Calculated properties

Task: estimate the harmonic transition-state theory on rev-vdW-DF2 result for Ti(C6H6)2* → Ti(C6H6)* + C6H6* on C54-TiSi2(111) (Si-terminated) with 13.2 H/nm² preadsorbed (simulation cell of 1.82 nm² in the surface plane) (remark: this method missed its lab check on clean surfaces' barriers; the surface itself rearranges; the layer rearranges into a lower form than its reference; the layer has a lower arrangement that the search missed; counts from the reactant's rearranged layer; the search may have missed a lower arrangement of the layer; may include a further rebuilding of the surface; DFT didn't follow the whole path; the saddle is mainly another motion than the bond's breaking; may be too fast, as any rise to the separated fragments isn't counted).
Answer: log10 of the forward rate constant in s⁻¹ (200 °C) 4.0, log10 of the forward rate constant in s⁻¹ (300 °C) 5.3 and log10 of the forward rate constant in s⁻¹ (400 °C) 6.2

Task: estimate the harmonic transition-state theory on RPBE//rev-vdW-DF2 result for the reaction Rh(cod)(Cp)* → Rh(Cp)* + cod* on Rh(111) precovered with 7.6 O per nm² (1.57 nm² cell, cod: 1,5-cyclooctadiene) (remark: the layer rearranges into a higher form than its reference, and a lower one may exist; the layer has a lower arrangement that the search missed; the saddle has no imaginary mode on a rigid slab; the search may have missed a lower arrangement of the layer; DFT didn't follow the whole path; may be too fast, as any rise to the separated fragments isn't counted; the reactant is unbound in this method, so this means little).
Answer: log10 of the forward rate constant in s⁻¹ (200 °C) -13.7, log10 of the forward rate constant in s⁻¹ (300 °C) -9.1 and log10 of the forward rate constant in s⁻¹ (400 °C) -6.0

Q: What does harmonic transition-state theory on rev-vdW-DF2 give for the elementary step Al(C2H5)3* → Al(C2H5)2* + C2H5* on IrAl(110) (Al/Ir termination) precovered with 6.8 Cl per nm² (simulation cell of 1.02 nm² in the surface plane) (remark: this method missed its lab check on clean surfaces' barriers; an adsorbed state may be short-lived; it may split as it lands; the saddle is mainly another motion than the bond's breaking; may be too fast, as any rise to the separated fragments isn't counted)?
A: The log10 of the forward rate constant in s⁻¹ (200 °C) is 8.8, the log10 of the forward rate constant in s⁻¹ (300 °C) is 9.4 and the log10 of the forward rate constant in s⁻¹ (400 °C) is 9.9.

Task: estimate the harmonic transition-state theory on RPBE//rev-vdW-DF2 result for N2O(ads) → NO(ads) + N(ads) on Ru(0001) with 1.3 nm⁻² of preadsorbed 2,3-dimethylbutadiene (1.59 nm² cell, dmbd: 2,3-dimethylbutadiene).
Answer: log10 of the forward rate constant in s⁻¹ (200 °C) 12.8, log10 of the forward rate constant in s⁻¹ (300 °C) 12.8, log10 of the forward rate constant in s⁻¹ (400 °C) 12.9, log10 of the backward rate constant in s⁻¹ (300 °C, per site at unit coverages) -6.9 and log10 of the reaction probability per collision from the gas (300 °C, if the layer doesn't block it) -1.9

Q: What does harmonic transition-state theory on optB88-vdW//rev-vdW-DF2 give for the reaction AlH3(N(CH3)3)* → AlH2(N(CH3)3)* + H* on Al-terminated Al3Ti(110) precovered with 3.6 N(CH3)2 per nm² (simulation cell of 1.4 nm² in the surface plane) (remark: the same calculation in rev-vdW-DF2 missed its lab check on clean surfaces' barriers; an adsorbed state may be short-lived; it may split as it lands; the layer rearranges into a higher form than its reference, and a lower one may exist; may be too fast, as any rise to the separated fragments isn't counted)?
A: The log10 of the forward rate constant in s⁻¹ (200 °C) is 5.9, the log10 of the forward rate constant in s⁻¹ (300 °C) is 6.9 and the log10 of the forward rate constant in s⁻¹ (400 °C) is 7.5.

Task: estimate the harmonic transition-state theory on optB88-vdW//rev-vdW-DF2 result for RuCl4* + Al* → RuCl3* + AlCl* on the Al/Ru-terminated RuAl(110) surface (remark: the same calculation in rev-vdW-DF2 missed its lab check on barriers).
Answer: log10 of the forward rate constant in s⁻¹ (200 °C, per site at unit coverages) 6.7, log10 of the forward rate constant in s⁻¹ (300 °C, per site at unit coverages) 7.9, log10 of the forward rate constant in s⁻¹ (400 °C, per site at unit coverages) 8.8 and log10 of the backward rate constant in s⁻¹ (300 °C, per site at unit coverages) 6.6

Q: What does harmonic transition-state theory on optB88-vdW//rev-vdW-DF2 give for the reaction Mo(CH2CHCHCH2)2* → Mo(CH2CHCHCH2)(CH2CHCCH2)* + H* on Mo(110) (remark: the same calculation in rev-vdW-DF2 missed its lab check on barriers)?
A: The log10 of the forward rate constant in s⁻¹ (200 °C) is 7.7, the log10 of the forward rate constant in s⁻¹ (300 °C) is 8.6, the log10 of the forward rate constant in s⁻¹ (400 °C) is 9.3 and the log10 of the backward rate constant in s⁻¹ (300 °C, per site at unit coverages) is 5.7.

Task: estimate the harmonic transition-state theory on RPBE//rev-vdW-DF2 result for the reaction Ni(CH3CH(CH2)CH3)Cl* + H* → NiCl* + CH3CH(CH3)CH3* on Al-terminated Ni2Al3(10-11) (remark: the path may rise further; only an estimate, as no saddle converged).
Answer: log10 of the forward rate constant in s⁻¹ (200 °C, per site at unit coverages) 2.5, log10 of the forward rate constant in s⁻¹ (300 °C, per site at unit coverages) 4.3, log10 of the forward rate constant in s⁻¹ (400 °C, per site at unit coverages) 5.6 and log10 of the backward rate constant in s⁻¹ (300 °C, per site at unit coverages) 2.6

Q: What does harmonic transition-state theory on RPBE//rev-vdW-DF2 give for the reaction AlH3(N(CH3)3)* → AlH2(N(CH3)3)* + H* on Al-terminated γ-TiAl(110) precovered with 8.8 CH3 per nm² (1.37 nm² cell) (remark: the surface itself rearranges; the layer rearranges into a lower form than its reference; it may split as it lands; counts from the reactant's rearranged layer; the search may have missed a lower arrangement of the layer; may include a further rebuilding of the surface; the layer is metastable; may be too fast, as any rise to the separated fragments isn't counted)?
A: The log10 of the forward rate constant in s⁻¹ (200 °C) is 3.7, the log10 of the forward rate constant in s⁻¹ (300 °C) is 5.4 and the log10 of the forward rate constant in s⁻¹ (400 °C) is 6.6.

Task: estimate the harmonic transition-state theory on optB88-vdW//rev-vdW-DF2 result for CCHCHCHC* → CHCHCHC* + C* on a mixed Mo/Si-terminated (110) surface of tetragonal-phase MoSi2 (remark: the same calculation in rev-vdW-DF2 missed its lab check on barriers).
Answer: log10 of the forward rate constant in s⁻¹ (200 °C) 1.7, log10 of the forward rate constant in s⁻¹ (300 °C) 3.8, log10 of the forward rate constant in s⁻¹ (400 °C) 5.2 and log10 of the backward rate constant in s⁻¹ (300 °C, per site at unit coverages) 4.2

Q: What does harmonic transition-state theory on optB88-vdW//rev-vdW-DF2 give for the dissociation of adsorbed Hf(NH3)Br4 into adsorbed Hf(NH2)Br4 and H on the Hf/N-terminated HfN(100) surface (remark: the same calculation in rev-vdW-DF2 missed its lab check on barriers; a much lower path may exist)?
A: The log10 of the forward rate constant in s⁻¹ (200 °C) is -4.8, the log10 of the forward rate constant in s⁻¹ (300 °C) is -1.9, the log10 of the forward rate constant in s⁻¹ (400 °C) is 0.2 and the log10 of the backward rate constant in s⁻¹ (300 °C, per site at unit coverages) is -8.4.

Task: estimate the harmonic transition-state theory on rev-vdW-DF2 result for the reaction ScCp2Cl* → ScCpCl* + (Cp)* on Al/Sc-terminated Al3Sc(111) precovered with 10.3 Sc per nm² (simulation cell of 2.03 nm² in the surface plane) (remark: this method missed its lab check on clean surfaces' barriers; the program warned about an electronic state; an adsorbed state may be short-lived; it may split as it lands; DFT didn't follow the whole path; may be too fast, as any rise to the separated fragments isn't counted).
Answer: log10 of the forward rate constant in s⁻¹ (200 °C) 9.8, log10 of the forward rate constant in s⁻¹ (300 °C) 10.4 and log10 of the forward rate constant in s⁻¹ (400 °C) 10.8

Q: What does harmonic transition-state theory on RPBE//rev-vdW-DF2 give for Cl loss from adsorbed CoCl2 to give CoCl* and Cl* on Al/Co-terminated CoAl(110) with 14.3 atoms/nm² of predeposited Al (simulation cell of 0.91 nm² in the surface plane) (remark: an adsorbed state may be short-lived; it may split as it lands)?
A: The log10 of the forward rate constant in s⁻¹ (200 °C) is 10.3, the log10 of the forward rate constant in s⁻¹ (300 °C) is 10.7 and the log10 of the forward rate constant in s⁻¹ (400 °C) is 11.0.

Task: estimate the harmonic transition-state theory on RPBE//rev-vdW-DF2 result for the reaction Cu(hfac)(cod)* → Cu(hfac)* + cod* on Al-terminated θ-CuAl2(001) precovered with 15.9 Al per nm² (1.83 nm² cell, cod: 1,5-cyclooctadiene, hfac: hexafluoroacetylacetonate) (remark: the surface itself rearranges; the saddle has no imaginary mode on a rigid slab; may be too fast, as any rise to the separated fragments isn't counted).
Answer: log10 of the forward rate constant in s⁻¹ (200 °C) 6.3, log10 of the forward rate constant in s⁻¹ (300 °C) 7.4 and log10 of the forward rate constant in s⁻¹ (400 °C) 8.3

Task: estimate the harmonic transition-state theory on rev-vdW-DF2 result for the elementary step Ni(CH2CHCH2)2* → Ni(CH2CHCH2)* + CH2CHCH2* over (Ni,Si)-terminated NiSi(010) indexed with b < a < c (remark: this method missed its lab check on barriers).
Answer: log10 of the forward rate constant in s⁻¹ (200 °C) 9.3, log10 of the forward rate constant in s⁻¹ (300 °C) 10.2, log10 of the forward rate constant in s⁻¹ (400 °C) 10.8, log10 of the backward rate constant in s⁻¹ (300 °C, per site at unit coverages) 0.8 and log10 of the reaction probability per collision from the gas (300 °C) 0.0

Q: What does harmonic transition-state theory on rev-vdW-DF2 give for the reaction Zr(N(CH3)2)2* + H* → Zr(N(CH3)2)* + HN(CH3)2* on Al-terminated D023-ZrAl3(110) (remark: this method missed its lab check on barriers; the saddle is only one stage's, and another may be higher; DFT didn't follow the whole path)?
A: The log10 of the forward rate constant in s⁻¹ (200 °C, per site at unit coverages) is -2.6, the log10 of the forward rate constant in s⁻¹ (300 °C, per site at unit coverages) is 0.3, the log10 of the forward rate constant in s⁻¹ (400 °C, per site at unit coverages) is 2.4 and the log10 of the backward rate constant in s⁻¹ (300 °C, per site at unit coverages) is 6.6.

Task: estimate the harmonic transition-state theory on rev-vdW-DF2 result for the reaction SiH3N(CH3)2* → N(CH3)2* + SiH3* on Co/Si-terminated CoSi(100) precovered with 4.3 PF3 per nm² (1.17 nm² cell) (remark: this method missed its lab check on clean surfaces' barriers; an adsorbed state may be short-lived; only an estimate, as no saddle converged; may be too fast, as any rise to the separated fragments isn't counted).
Answer: log10 of the forward rate constant in s⁻¹ (200 °C) -10.5, log10 of the forward rate constant in s⁻¹ (300 °C) -6.8 and log10 of the forward rate constant in s⁻¹ (400 °C) -4.1

Task: estimate the harmonic transition-state theory on r²SCAN+rVV10//rev-vdW-DF2 result for the elementary step CH3C(CH2)NC(CH2)NC(CH3)CH3* → CH3C(CH2)NC(CH2)NC(CH2)CH3* + H* on the Al/Cu-terminated η2-CuAl(001) surface, with cell axes ordered b < c < a (remark: the same calculation in rev-vdW-DF2 missed its lab check on barriers).
Answer: log10 of the forward rate constant in s⁻¹ (200 °C) 3.0, log10 of the forward rate constant in s⁻¹ (300 °C) 4.9, log10 of the forward rate constant in s⁻¹ (400 °C) 6.2 and log10 of the backward rate constant in s⁻¹ (300 °C, per site at unit coverages) 4.0

Task: estimate the harmonic transition-state theory on RPBE//rev-vdW-DF2 result for the reaction N2O* → N2* + O* on Ir(111) precovered with 2.9 PF3 per nm² (1.03 nm² cell) (remark: the reactant is unbound in this method, so this means little).
Answer: log10 of the forward rate constant in s⁻¹ (200 °C) 11.3, log10 of the forward rate constant in s⁻¹ (300 °C) 11.6 and log10 of the forward rate constant in s⁻¹ (400 °C) 11.8

Task: estimate the harmonic transition-state theory on RPBE//rev-vdW-DF2 result for the decomposition of *CCHCHCC to *CHCHC and *C2 over ScSi(010) terminated by both Sc and Si (lattice constants c < a < b).
Answer: log10 of the forward rate constant in s⁻¹ (200 °C) 2.7, log10 of the forward rate constant in s⁻¹ (300 °C) 4.5, log10 of the forward rate constant in s⁻¹ (400 °C) 5.8 and log10 of the backward rate constant in s⁻¹ (300 °C, per site at unit coverages) 1.6

Task: estimate the harmonic transition-state theory on RPBE//rev-vdW-DF2 result for splitting of chemisorbed AlClF into adsorbed AlF and a chlorine adatom on Al-terminated NiAl(100).
Answer: log10 of the forward rate constant in s⁻¹ (200 °C) 9.9, log10 of the forward rate constant in s⁻¹ (300 °C) 10.4, log10 of the forward rate constant in s⁻¹ (400 °C) 10.8 and log10 of the backward rate constant in s⁻¹ (300 °C, per site at unit coverages) 6.4

Q: What does harmonic transition-state theory on optB88-vdW//rev-vdW-DF2 give for the elementary step CH3CO* + * → CH2CO* + H* on Pt(111) (remark: the same calculation in rev-vdW-DF2 missed its lab check on barriers)?
A: The log10 of the forward rate constant in s⁻¹ (200 °C) is 3.3, the log10 of the forward rate constant in s⁻¹ (300 °C) is 5.0, the log10 of the forward rate constant in s⁻¹ (400 °C) is 6.3 and the log10 of the backward rate constant in s⁻¹ (300 °C, per site at unit coverages) is 4.8.

Task: estimate the harmonic transition-state theory on RPBE//rev-vdW-DF2 result for the reaction SiH2(CH3)2* → SiH2CH3* + CH3* on Ni(111) (remark: the path may rise further; it probably has a faster way to split; only an estimate, as no saddle converged; further bonds break past the saddle; the reactant is unbound in this method, so this means little).
Answer: log10 of the forward rate constant in s⁻¹ (200 °C) 10.4, log10 of the forward rate constant in s⁻¹ (300 °C) 10.7 and log10 of the forward rate constant in s⁻¹ (400 °C) 10.8

Q: What does harmonic transition-state theory on r²SCAN+rVV10//rev-vdW-DF2 give for the dissociation of adsorbed CH3CH(CH3)NCCH3 into adsorbed CH3CH(CH2)NCCH3 and H on the Co/Si-terminated CoSi2(110) surface (remark: the same calculation in rev-vdW-DF2 missed its lab check on barriers)?
A: The log10 of the forward rate constant in s⁻¹ (200 °C) is 5.2, the log10 of the forward rate constant in s⁻¹ (300 °C) is 6.5, the log10 of the forward rate constant in s⁻¹ (400 °C) is 7.5 and the log10 of the backward rate constant in s⁻¹ (300 °C, per site at unit coverages) is 7.1.